Calculated properties

| Compound | Case | Method | Remark | Result |
|---|---|---|---|---|
| otherwise H-covered 3C-SiC(001)-2×1 | reaction SiH3* + H* → SiH2* + H2(g) (elimination from an adsorbed fragment; the group's H leaves with the other site's H) at the two atoms of one dimer (Si-SiH3 and Si-H), 1.52 nm² cell | r2SCAN+rVV10 | not checked against measurements | activation barrier 2.90 eV |
| hydroxylated w-ZnO(10-10) (3.0 terminal OH, 3.0 bridging OH and 3.0 H$_{2}$O per nm²) | reaction O-H* + Ti(OiPr)4 → O-Ti(OiPr)3* + iPrOH (first ligand exchange), lateral cell area of 1.34 nm² | ωB97M-V//r2SCAN+rVV10 | r2SCAN+rVV10 missed its lab check on barriers; crowded by its periodic images | transition-state energy relative to the adsorbed state 0.29 eV; E$_{TS}$ relative to separated reactants -1.31 eV |
| Ge(111), with one H on each top Ge atom | etch step (*Ge)SiH(OH)2 + HF(g) → *GeH + SiHF(OH)2(g) (HF breaking the last Si-Ge back bond), 1.25 nm² cell | rev-vdW-DF2//r2SCAN+rVV10 | r2SCAN+rVV10 missed its lab check on barriers | intrinsic activation barrier (referenced to the adsorbed reactants) 1.35 eV; TS energy relative to isolated reactants 0.90 eV; reverse barrier height measured from the adsorbed product state 2.15 eV |
| hydroxylated α-cristobalite SiO$_{2}$(101) with 4.9 single silanols per nm² | reaction OH* + aniline → NHPh* + H2O (surface group's replacement), lateral cell area of 1.63 nm² | ωB97M-V//r2SCAN+rVV10 with a CCSD(T) cluster correction | not checked against measurements | ΔE‡ (largest minimum-to-saddle-point energy rise) 1.90 eV; reverse barrier (largest rise from a minimum to a saddle) 1.16 eV |
| β-Si$_{3}$N$_{4}$(0001) (NH$_{2}$: 6.0/nm², NH: 6.0/nm²) | reaction N-H* + TiCp(NMe2)3 → N-Ti(C5H5)(NMe2)2* + HNMe2 (first ligand exchange), lateral cell size 1.50 nm² | rev-vdW-DF2//r2SCAN+rVV10 | r2SCAN+rVV10 missed its lab check on barriers | transition-state energy above the adsorbed reactants 1.51 eV; TS energy relative to isolated reactants 0.81 eV; E$_{a}$,rev (from adsorbed products) 0.02 eV |
| uncovered (010) surface of beta-phase Ga$_{2}$O$_{3}$ | etch step PF3(g) → F (on 2 Ga) + PF2 (on 1 Ga and 1 O), with the surface's Ga-O parted (PF3 breaking its P-F bond), 1.37 nm² slab model | RPBE//r2SCAN+rVV10 | not checked against measurements; the path starts from an adduct; the saddle covers only a later part of the step; the surface is metastable, as it has a lower form | intrinsic activation barrier (referenced to the adsorbed reactants) 0.16 eV; TS energy relative to isolated reactants 0.06 eV |
| fluorinated α-Al2O3(0001), with 15.3 F per nm² | ligand transfer F* + AlCl(CH3)2 → CH3* + AlFCl(CH3), which hands CH3 to a top Al atom (originally bonded to 3 O and 3 F; already with 1 CH3 in place of as many F), 1.37 nm² cell | ωB97M-V//r2SCAN+rVV10 | r2SCAN+rVV10 missed its lab check on barriers; a lower path may exist; a surface atom is also pulled from its site; other bonds change too | ΔE‡ relative to the adsorbed state 1.71 eV; transition state energy with respect to the separated reactants 1.22 eV; E$_{a}$,rev (from the adsorbed products) 0.85 eV |
| hydrogen-terminated silicon (110) with one Si-H bond per top-layer atom | etch step (*Si)(*SiH)2SiF + HF(g) + NH3(g) → (*SiH)2SiF2 + *SiH + NH3(g) (HF breaking the Si-Si back bond, with NH3 as the proton's relay), 1.25 nm² slab model | HSE06-D3(BJ)//r2SCAN+rVV10 with a CCSD(T) cluster correction | r2SCAN+rVV10 missed its lab check on barriers; the saddle may be that of another motion | intrinsic activation barrier (referenced to the adsorbed reactants) 1.26 eV; TS energy relative to isolated reactants 0.44 eV; reverse barrier height measured from the adsorbed product state 1.57 eV; overall reaction barrier, taken as the greatest climb from any state to a later one on the energy profile including desorption 1.26 eV |
| H-passivated GaN(0001) (2×2) surface with N adatoms | reaction AlCl3(g) + H* → AlCl2* + HCl(g) (exchange with a surface group; the molecule's Cl atom bonds to the surface group's H atom, and the rest of the molecule stays on the surface) at a surface N adatom, lateral cell area of 1.05 nm² | ωB97M-V//r2SCAN+rVV10 | not checked against measurements; a lower path may exist; no saddle was found | transition-state energy relative to the adsorbed state 3.96 eV |
| otherwise H-saturated Ge(001)(2×1) | reaction B2H6(g) → BH3* + BH3(g) (dissociative adsorption; one BH3 stays on the Ga atom) at the two atoms of one dimer (bare Ge and bare Ga), lateral cell area of 2.56 nm² | HSE06-D3(BJ)//r2SCAN+rVV10 | r2SCAN+rVV10 missed its lab check on barriers; the products lie above the transition state; the saddle covers only part of the step | transition-state energy relative to the adsorbed state 0.52 eV; E$_{TS}$ relative to separated reactants 0.07 eV; energetic span of the reaction path, desorption included (largest rise from any state to a later one) 1.10 eV |
| otherwise H-terminated Si(001)-(2×1) with rebonded SB steps | reaction Br* + H* → HBr(g) (recombinative desorption) at two neighbouring rebonded atoms at a step's foot (Si-Br and Ge-H), lateral cell area of 4.73 nm² | RPBE//r2SCAN+rVV10 | r2SCAN+rVV10 missed its lab check on barriers; a lower path may exist; no saddle was found | activation barrier 2.44 eV |
| F-terminated m-HfO$_{2}$(-111) (18.3 F nm⁻²) | ligand transfer F* + AlCl2(CH3) → Cl* + AlFCl(CH3), which hands Cl to a top Hf atom (originally bonded to 5 F and 3 O), A = 1.31 nm² per surface cell | HSE06-D3(BJ)//r2SCAN+rVV10 | r2SCAN+rVV10 missed its lab check on barriers; a higher saddle may lie on the way; a lower path may exist; other bonds change too; the barrier may be largely the molecule's release from another site; the starting site has a lower form; the surface is metastable, as it has a lower form | ΔE‡ relative to the adsorbed state 1.58 eV; transition state energy with respect to the separated reactants 0.03 eV; E$_{TS}$ − E$_{intermediate}$ for the reverse step 0.19 eV |
| otherwise H-covered InN(0001) | reaction GaCH3(g) + NH2* → NH(GaH(CH3))* (insertion in a surface bond) at a surface In atom, H on three top atoms in four, a neighbouring In bears H, 1.30 nm² cell | HSE06-D3(BJ)//r2SCAN+rVV10 | not checked against measurements; its electronic state is in doubt; the path was followed in a higher electronic state; the surface has already gained unpaired spins; the surface rearranged as it relaxed | transition-state energy relative to the adsorbed state 1.64 eV |